First-principles data

GGA-PBEsol predicts that hcp Ru (P63/mmc) (at 5 GPa) has a near-Fermi-level density of states (DOS, window half-width ≈ 0.2 eV) of 0.775 states/eV per atom, an avg. Fermi velocity v<sub>F</sub> of 6.708 10⁵ m/s and a melting point of 2941 K. Experiment gives Ru (hexagonal, P63/mmc) at ambient pressure a melting point of 2607 K.
GGA-PBE gives L10 TiGa (P4/mmm, no. 123) (+2.4% biaxial strain in the (001) plane) a near-Fermi-level density of states (DOS, window half-width ≈ 0.2 eV) of 0.778 states/eV per atom, an avg. Fermi velocity v<sub>F</sub> of 3.996 10⁵ m/s, an elastic strain energy of 9.656 meV/atom and an avg. in-plane stress (+ = tension) of 3.806 GPa.
revPBE predicts that NiAg3 (P4/mmm) (remark: doubtful) has a near-Fermi-level density of states (DOS, window half-width ≈ 0.2 eV) of 0.549 states/eV per atom.
GGA-PBE predicts that SbGaAs2 (P-4m2) has a near-Fermi-level density of states (DOS, window half-width ≈ 0.2 eV) of 0.464 states/eV per atom and an avg. Fermi velocity v<sub>F</sub> of 5.143 10⁵ m/s.
LDA predicts that RuAl (P-6m2, no. 187) has a near-Fermi-level density of states (DOS, window half-width ≈ 0.2 eV) of 0.533 states/eV per atom and an avg. Fermi velocity v<sub>F</sub> of 6.218 10⁵ m/s.
GGA-PBEsol predicts that PdFe<sub>2</sub>Co (P3m1, no. 156) (on the lattice of MnFe2Co) (remark: doubtful) has a near-Fermi-level density of states (DOS, window half-width ≈ 0.2 eV) of 1.208 states/eV per atom, an avg. Fermi velocity v<sub>F</sub> of 2.928 10⁵ m/s, a spin polarisation near the Fermi level of 14.30 %, a highest spin moment of any atom of 1.106 μ_B, a direction-averaged Drude plasma frequency of 6.089 eV and a bare in-plane plasma frequency ω<sub>p</sub>,ab of 6.683 eV.
revTPSS predicts that TaNb<sub>2</sub>N<sub>3</sub> (P-6m2, no. 187) has a near-Fermi-level density of states (DOS, window half-width ≈ 0.2 eV) of 0.090 states/eV per atom.
GGA-PBE predicts that YZnTlC<sub>2</sub> (P-4m2, no. 115) (on the lattice of ScZnTlC2) (remark: doubtful) has a near-Fermi-level density of states (DOS, window half-width ≈ 0.2 eV) of 0.279 states/eV per atom.
revTPSS predicts that Nb2Ru3 (R-3m) has a near-Fermi-level density of states (DOS, window half-width ≈ 0.2 eV) of 1.134 states/eV per atom.
GGA-PBE predicts that CuIn3 (P4/mmm) (on the lattice of AgIn3) (remark: doubtful) has a near-Fermi-level density of states (DOS, window half-width ≈ 0.2 eV) of 0.443 states/eV per atom.
PBE+D3(BJ) predicts that InAgO (Cmme, no. 67) (at 6 GPa) has a near-Fermi-level density of states (DOS, window half-width ≈ 0.2 eV) of 0.106 states/eV per atom.
AM05 gives ZrMoS<sub>4</sub> (P-6m2, no. 187) (remark: doubtful) a near-Fermi-level density of states (DOS, window half-width ≈ 0.2 eV) of 0.167 states/eV per atom.